{"compound": "4H-SiC", "system": "As_Si–N_C complex, 4H polytype, charge +1, spin 1/2, on the hexagonal site of C and the quasi-cubic site of Si, about Cs symmetry, nucleus: Si with 4 C at 1.86 to 1.89 Å, 3.02 Å from the atom with the most spin, mean of 2 alike", "method": "PBEsol on HSE06 geometries", "remark": "the isotropic part lacks core polarization", "isotropic ²⁹Si hyperfine coupling a [MHz]": -29.8, "axial ²⁹Si hyperfine coupling b (A∥ = a + 2b) [MHz]": -1.84}
{"compound": "diamond cubic Si", "space_group": "Fd-3m", "system": "Y on Si's site, charge 0, spin 1/2, about C1 symmetry, nucleus: Si with 4 Si at 2.36 to 2.37 Å, 3.07 Å from the atom with the most spin, mean of 2 alike", "method": "DD-PBE0 on HSE06 geometries", "remark": "sensitive to the k-mesh; the isotropic part lacks core polarization", "isotropic ²⁹Si hyperfine coupling a [MHz]": -27.1, "axial ²⁹Si hyperfine coupling b (A∥ = a + 2b) [MHz]": -1.32}
{"compound": "α-quartz SiO2", "system": "V_Si–Li_i complex, charge -2, spin 1/2, about C1 symmetry, nucleus: Si with 4 O at 1.60 to 1.64 Å, 1.6 Å from the atom with the most spin", "method": "r²SCAN on HSE06 geometries", "remark": "HSE06, which gave the structure, may spread the hole too far; the isotropic part lacks core polarization", "isotropic ²⁹Si hyperfine coupling a [MHz]": 30.4, "axial ²⁹Si hyperfine coupling b (A∥ = a + 2b) [MHz]": 1.26}
{"compound": "beta-Si3N4", "system": "B_Si–P_Si complex, charge -1, spin 1/2, about C1 symmetry, nucleus: Si with 4 N at 1.72 to 1.74 Å, 3.15 Å from the atom with the most spin", "method": "PBEsol on HSE06 geometries", "remark": "this charge is never the stable one; the isotropic part lacks core polarization", "isotropic ²⁹Si hyperfine coupling a [MHz]": -99.1, "axial ²⁹Si hyperfine coupling b (A∥ = a + 2b) [MHz]": -4.84}